* ordered K0.5Na0.5ZnP (space group No. 99): DFT (PBEsol) (remark: doubtful) static relative permittivity 16
* ZrHf2W (space group No. 123): DFT-LDA average DOS within approximately ±0.2 eV of the Fermi level 1.426 states/eV per atom, mean Fermi speed 3.790 10⁵ m/s